Simulation summary

* Li$_3$BiNi$_2$O$_6$ in Fddd: r²SCAN+U magnetic moment 0.00 Bohr magnetons per atom